Calculated properties

crystal; symmetry; system; method; theoretical band gap [eV]
In3BN2P2; P3m1; -; TPSS; 0.0
CO2 phase III; -; at 2 GPa; PBEsol+D3; 6.2